Simulation summary

At the DFT-r2SCAN level, PdRh6V (space group P4/mmm, no. 123) (remark: metallic, and in good metals electrons carry most of the heat) shows a bulk modulus divided by modulus of rigidity of 1.92, a longitudinal sound velocity v_L of 6.17 km/s, a shear sound velocity of 3.43 km/s, a v_m of 3.82 km/s, a Debye temperature of 474 K and a minimum lattice thermal conductivity of 1.3 W/m-K.
At the r2SCAN+U level, VSc2CaO6 (space group P1, no. 1) shows a bulk modulus divided by modulus of rigidity of 2.30, a longitudinal sound velocity v_L of 8.23 km/s, a shear sound velocity of 4.32 km/s, a v_m of 4.83 km/s, a Debye temperature of 632 K and a minimum lattice thermal conductivity of 1.8 W/m-K.
According to DFT-r2SCAN, Zn2Ba2O2TeSe (space group P3m1, no. 156) has a bulk modulus divided by modulus of rigidity of 2.10, a longitudinal sound velocity v_L of 3.91 km/s, a shear sound velocity of 2.11 km/s, a v_m of 2.36 km/s, a Debye temperature of 242 K and a minimum lattice thermal conductivity of 0.54 W/m-K.
At the DFT-r2SCAN level, Y3Si (space group Pnma, no. 62) (remark: metallic, and in good metals electrons carry most of the heat) shows a bulk modulus divided by modulus of rigidity of 1.58, a longitudinal sound velocity v_L of 4.95 km/s, a shear sound velocity of 2.90 km/s, a v_m of 3.21 km/s, a Debye temperature of 315 K and a minimum lattice thermal conductivity of 0.65 W/m-K.
At the DFT-r2SCAN level, HfZr2Zn6 (space group P6/mmm) (remark: metallic, and in good metals electrons carry most of the heat) shows a bulk modulus divided by modulus of rigidity of 1.57, a longitudinal sound velocity v_L of 5.12 km/s, a shear sound velocity of 3.01 km/s, a v_m of 3.33 km/s, a Debye temperature of 387 K and a minimum lattice thermal conductivity of 0.94 W/m-K.
At the DFT-r2SCAN level, TiRhP (space group Pnma) (remark: metallic, and in good metals electrons carry most of the heat) shows a bulk modulus divided by modulus of rigidity of 2.02, a longitudinal sound velocity v_L of 7.07 km/s, a shear sound velocity of 3.86 km/s, a v_m of 4.31 km/s, a Debye temperature of 536 K and a minimum lattice thermal conductivity of 1.4 W/m-K.
At the r2SCAN+rVV10 level, Ba4Te3Se (space group Cmmm, no. 65) shows a bulk modulus divided by modulus of rigidity of 1.73, a longitudinal sound velocity v_L of 3.45 km/s, a shear sound velocity of 1.97 km/s, a v_m of 2.19 km/s, a Debye temperature of 188 K and a minimum lattice thermal conductivity of 0.34 W/m-K.
According to DFT-r2SCAN, RhHf2 (space group I4/mmm, no. 139) (remark: metallic, and in good metals electrons carry most of the heat) has a bulk modulus divided by modulus of rigidity of 2.52, a longitudinal sound velocity v_L of 4.18 km/s, a shear sound velocity of 2.13 km/s, a v_m of 2.39 km/s, a Debye temperature of 268 K and a minimum lattice thermal conductivity of 0.67 W/m-K. As measured, RhHf2 (Ti2Ni type, Fd-3m) has a Debye temperature of 176 K (calorimetric, as-cast, low-temperature specific heat).
At the r2SCAN+rVV10 level, Y6MgTe8 (space group Fm-3m) (remark: metallic, and in good metals electrons carry most of the heat) shows a bulk modulus divided by modulus of rigidity of 1.83, a longitudinal sound velocity v_L of 4.21 km/s, a shear sound velocity of 2.37 km/s, a v_m of 2.64 km/s, a Debye temperature of 251 K and a minimum lattice thermal conductivity of 0.51 W/m-K.
According to DFT-r2SCAN, In2MgBa2 (space group C2/m, no. 12) (remark: metallic, and in good metals electrons carry most of the heat) has a bulk modulus divided by modulus of rigidity of 1.81, a longitudinal sound velocity v_L of 3.04 km/s, a shear sound velocity of 1.71 km/s, a v_m of 1.91 km/s, a Debye temperature of 171 K and a minimum lattice thermal conductivity of 0.33 W/m-K.
At the DFT-r2SCAN level, Y4P2SeS (space group P2/m, no. 10) (remark: metallic, and in good metals electrons carry most of the heat) shows a bulk modulus divided by modulus of rigidity of 1.50, a longitudinal sound velocity v_L of 5.90 km/s, a shear sound velocity of 3.50 km/s, a v_m of 3.88 km/s, a Debye temperature of 407 K and a minimum lattice thermal conductivity of 0.89 W/m-K.
At the DFT-r2SCAN level, SrCa3Mg4 (space group P4/mmm) (remark: metallic, and in good metals electrons carry most of the heat) shows a bulk modulus divided by modulus of rigidity of 1.67, a longitudinal sound velocity v_L of 4.80 km/s, a shear sound velocity of 2.76 km/s, a v_m of 3.07 km/s, a Debye temperature of 286 K and a minimum lattice thermal conductivity of 0.56 W/m-K.
According to DFT-r2SCAN, CaAu4InGa2 (space group R-3m) (remark: metallic, and in good metals electrons carry most of the heat) has a bulk modulus divided by modulus of rigidity of 3.99, a longitudinal sound velocity v_L of 2.98 km/s, a shear sound velocity of 1.29 km/s, a v_m of 1.46 km/s, a Debye temperature of 159 K and a minimum lattice thermal conductivity of 0.41 W/m-K.
At the DFT-r2SCAN level, GaTi2ZrN (space group P4/mmm, no. 123) (remark: metallic, and in good metals electrons carry most of the heat) shows a bulk modulus divided by modulus of rigidity of 2.20, a longitudinal sound velocity v_L of 6.58 km/s, a shear sound velocity of 3.50 km/s, a v_m of 3.91 km/s, a Debye temperature of 472 K and a minimum lattice thermal conductivity of 1.2 W/m-K.
At the DFT-r2SCAN level, PtPd4Nb5 (space group P4/mmm, no. 123) (remark: metallic, and in good metals electrons carry most of the heat) shows a bulk modulus divided by modulus of rigidity of 2.54, a longitudinal sound velocity v_L of 5.38 km/s, a shear sound velocity of 2.74 km/s, a v_m of 3.07 km/s, a Debye temperature of 361 K and a minimum lattice thermal conductivity of 0.95 W/m-K.
At the DFT-r2SCAN level, Nb2CaO6 (space group Pbam, no. 55) shows a bulk modulus divided by modulus of rigidity of 2.05, a longitudinal sound velocity v_L of 6.71 km/s, a shear sound velocity of 3.64 km/s, a v_m of 4.07 km/s, a Debye temperature of 514 K and a minimum lattice thermal conductivity of 1.4 W/m-K.
According to DFT-r2SCAN, SnPt2La2 (space group P4/mbm, no. 127) (remark: metallic, and in good metals electrons carry most of the heat) has a bulk modulus divided by modulus of rigidity of 2.86, a longitudinal sound velocity v_L of 3.57 km/s, a shear sound velocity of 1.74 km/s, a v_m of 1.96 km/s, a Debye temperature of 200 K and a minimum lattice thermal conductivity of 0.46 W/m-K.
At the DFT-r2SCAN level, Ni3Co2La (space group Pmma, no. 51) (remark: metallic, and in good metals electrons carry most of the heat) shows a bulk modulus divided by modulus of rigidity of 2.08, a longitudinal sound velocity v_L of 4.90 km/s, a shear sound velocity of 2.65 km/s, a v_m of 2.96 km/s, a Debye temperature of 363 K and a minimum lattice thermal conductivity of 0.96 W/m-K.
According to DFT-r2SCAN, Sr3CaCu4O8 (space group Pmmm) has a bulk modulus divided by modulus of rigidity of 1.72, a longitudinal sound velocity v_L of 6.36 km/s, a shear sound velocity of 3.64 km/s, a v_m of 4.04 km/s, a Debye temperature of 514 K and a minimum lattice thermal conductivity of 1.4 W/m-K.
At the r2SCAN+U level, VCr2O5 (space group I4_1/amd, no. 141) shows a bulk modulus divided by modulus of rigidity of 2.45, a longitudinal sound velocity v_L of 8.29 km/s, a shear sound velocity of 4.26 km/s, a v_m of 4.78 km/s, a Debye temperature of 623 K and a minimum lattice thermal conductivity of 1.8 W/m-K.
According to r2SCAN+U, MnLiBO3 (space group P-6, no. 174) has a bulk modulus divided by modulus of rigidity of 3.13, a longitudinal sound velocity v_L of 6.65 km/s, a shear sound velocity of 3.15 km/s, a v_m of 3.54 km/s, a Debye temperature of 488 K and a minimum lattice thermal conductivity of 1.5 W/m-K.
At the DFT-r2SCAN level, AlIr2Sc4 (space group R-3m, no. 166) (remark: metallic, and in good metals electrons carry most of the heat) shows a bulk modulus divided by modulus of rigidity of 3.25, a longitudinal sound velocity v_L of 4.79 km/s, a shear sound velocity of 2.24 km/s, a v_m of 2.52 km/s, a Debye temperature of 280 K and a minimum lattice thermal conductivity of 0.72 W/m-K.
According to DFT-r2SCAN, La5NaS8 (space group I-4, no. 82) has a bulk modulus divided by modulus of rigidity of 1.94, a longitudinal sound velocity v_L of 4.85 km/s, a shear sound velocity of 2.68 km/s, a v_m of 2.99 km/s, a Debye temperature of 309 K and a minimum lattice thermal conductivity of 0.68 W/m-K.
At the DFT-r2SCAN level, InAgGeS4 (space group I-4, no. 82) shows a bulk modulus divided by modulus of rigidity of 1.87, a longitudinal sound velocity v_L of 3.75 km/s, a shear sound velocity of 2.10 km/s, a v_m of 2.33 km/s, a Debye temperature of 243 K and a minimum lattice thermal conductivity of 0.54 W/m-K.
According to DFT-r2SCAN, SrPt3Ge (space group Cmcm) (remark: metallic, and in good metals electrons carry most of the heat) has a bulk modulus divided by modulus of rigidity of 4.19, a longitudinal sound velocity v_L of 3.73 km/s, a shear sound velocity of 1.59 km/s, a v_m of 1.79 km/s, a Debye temperature of 199 K and a minimum lattice thermal conductivity of 0.53 W/m-K.
At the r2SCAN+rVV10 level, InI (space group Cmcm, no. 63) shows a bulk modulus divided by modulus of rigidity of 1.74, a longitudinal sound velocity v_L of 2.45 km/s, a shear sound velocity of 1.40 km/s, a v_m of 1.55 km/s, a Debye temperature of 140 K and a minimum lattice thermal conductivity of 0.27 W/m-K.
According to DFT-r2SCAN, Au3Rh2Ti3 (space group P-62m, no. 189) (remark: metallic, and in good metals electrons carry most of the heat) has a bulk modulus divided by modulus of rigidity of 2.62, a longitudinal sound velocity v_L of 4.65 km/s, a shear sound velocity of 2.34 km/s, a v_m of 2.62 km/s, a Debye temperature of 309 K and a minimum lattice thermal conductivity of 0.81 W/m-K.
At the DFT-r2SCAN level, AlAgY2 (space group P4/mmm, no. 123) (remark: metallic, and in good metals electrons carry most of the heat) shows a bulk modulus divided by modulus of rigidity of 1.91, a longitudinal sound velocity v_L of 4.62 km/s, a shear sound velocity of 2.57 km/s, a v_m of 2.86 km/s, a Debye temperature of 296 K and a minimum lattice thermal conductivity of 0.66 W/m-K.
According to DFT-r2SCAN, ZnAu2La5 (space group I4/mcm, no. 140) (remark: metallic, and in good metals electrons carry most of the heat) has a bulk modulus divided by modulus of rigidity of 2.72, a longitudinal sound velocity v_L of 2.69 km/s, a shear sound velocity of 1.34 km/s, a v_m of 1.50 km/s, a Debye temperature of 145 K and a minimum lattice thermal conductivity of 0.31 W/m-K.
At the DFT-r2SCAN level, SnSc4AsTe2 (space group P2/m, no. 10) (remark: metallic, and in good metals electrons carry most of the heat) shows a bulk modulus divided by modulus of rigidity of 1.60, a longitudinal sound velocity v_L of 4.90 km/s, a shear sound velocity of 2.86 km/s, a v_m of 3.17 km/s, a Debye temperature of 326 K and a minimum lattice thermal conductivity of 0.70 W/m-K.
According to DFT-r2SCAN, Ti2WSn (space group P4/mmm) (remark: metallic, and in good metals electrons carry most of the heat) has a bulk modulus divided by modulus of rigidity of 2.37, a longitudinal sound velocity v_L of 5.06 km/s, a shear sound velocity of 2.63 km/s, a v_m of 2.94 km/s, a Debye temperature of 339 K and a minimum lattice thermal conductivity of 0.86 W/m-K.
At the DFT-r2SCAN level, Rh9CrSc2 (space group P4/mmm, no. 123) (remark: metallic, and in good metals electrons carry most of the heat) shows a bulk modulus divided by modulus of rigidity of 1.99, a longitudinal sound velocity v_L of 5.90 km/s, a shear sound velocity of 3.24 km/s, a v_m of 3.61 km/s, a Debye temperature of 442 K and a minimum lattice thermal conductivity of 1.2 W/m-K.